Computed values

Formula, Space group, System, Theory, Remark, Result
BaTiO3, P4mm, "tetragonal perovskite structure, in tension along [101], other stresses relaxed", r2SCAN, "in r2SCAN the structure is unstable, or nearly so, even before it's strained", volumetric strain at a tensile strain of 10% 8.2 %; volumetric strain at a tensile strain of 12.5% 10.4 %
Mo3Si, Pm-3n, "Cr3Si-type, uniaxial tension along [111], other stress components relaxed", r2SCAN, -, volumetric strain at a tensile strain of 15% 6.3 %; volumetric strain at a tensile strain of 17.5% 7.3 %; volumetric strain at a tensile strain of 20% 8.1 %; volumetric strain at a tensile strain of 22.5% 8.8 %; volumetric strain at a tensile strain of 25% 9.3 %